Calculated properties

Calculations on Nb$_2$Rh$_5$Si [#55] with r²SCAN yield a reflectance (450 nm) of 57 %, a reflectance (550 nm) of 56 %, a reflectance (633 nm) of 55 % and a reflectance (650 nm) of 55 %. With r²SCAN, we obtain for Pd2Tl [Pnma] a reflectance (450 nm) of 53 %, a reflectance (550 nm) of 57 %, a reflectance (633 nm) of 62 % and a reflectance (650 nm) of 63 %. Calculations on ZrTiN2 [P4/mmm] with r²SCAN yield a reflectance (450 nm) of 23 %, a reflectance (550 nm) of 75 %, a reflectance (633 nm) of 89 % and a reflectance (650 nm) of 90 %. With r²SCAN, we obtain for MnNiRh4Ga2 [P4/mmm] a reflectance (450 nm) of 55 %, a reflectance (550 nm) of 55 %, a reflectance (633 nm) of 56 % and a reflectance (650 nm) of 56 %. With r²SCAN, we obtain for IrCu4Zn3 [Immm] a reflectance (450 nm) of 57 %, a reflectance (550 nm) of 61 %, a reflectance (633 nm) of 61 % and a reflectance (650 nm) of 61 %. With r²SCAN, we obtain for V$_6$PdSi [#200] a reflectance (450 nm) of 60 %, a reflectance (550 nm) of 64 %, a reflectance (633 nm) of 70 % and a reflectance (650 nm) of 70 %. Calculations on AuSn2Se [R-3m] with r2SCAN+rVV10 yield a reflectance (450 nm) of 73 %, a reflectance (550 nm) of 73 %, a reflectance (633 nm) of 70 % and a reflectance (650 nm) of 71 %. Calculations on Mg$_2$Pd$_3$Al$_5$ [#36] with r²SCAN yield a reflectance (450 nm) of 60 %, a reflectance (550 nm) of 66 %, a reflectance (633 nm) of 67 % and a reflectance (650 nm) of 67 %. Calculations on TaNb$_3$Ru$_4$ [#123] with r²SCAN yield a reflectance (450 nm) of 60 %, a reflectance (550 nm) of 54 %, a reflectance (633 nm) of 54 % and a reflectance (650 nm) of 54 %. With r²SCAN, we obtain for Sc$_6$GeAs$_3$S$_2$ [#12] a reflectance (450 nm) of 38 %, a reflectance (550 nm) of 38 %, a reflectance (633 nm) of 37 % and a reflectance (650 nm) of 37 %. Calculations on Y$_5$BTe$_4$ [#79] with r2SCAN+rVV10 yield a reflectance (450 nm) of 28 %, a reflectance (550 nm) of 28 %, a reflectance (633 nm) of 27 % and a reflectance (650 nm) of 27 %. Calculations on Pt5AlSb [P4/mmm] with r²SCAN yield a reflectance (450 nm) of 67 %, a reflectance (550 nm) of 67 %, a reflectance (633 nm) of 65 % and a reflectance (650 nm) of 65 %. With r2SCAN+rVV10, we obtain for Pd$_2$TiTe$_3$ [#11] a reflectance (450 nm) of 47 %, a reflectance (550 nm) of 45 %, a reflectance (633 nm) of 43 % and a reflectance (650 nm) of 42 %. With r²SCAN, we obtain for Mg2Pt9In [P4/mmm] a reflectance (450 nm) of 63 %, a reflectance (550 nm) of 69 %, a reflectance (633 nm) of 60 % and a reflectance (650 nm) of 59 %. Calculations on PtPS [#198] with r²SCAN yield a reflectance (450 nm) of 35 %, a reflectance (550 nm) of 30 %, a reflectance (633 nm) of 17 % and a reflectance (650 nm) of 20 %. With r²SCAN, we obtain for Ti$_4$IrZn [#12] a reflectance (450 nm) of 51 %, a reflectance (550 nm) of 60 %, a reflectance (633 nm) of 60 % and a reflectance (650 nm) of 60 %.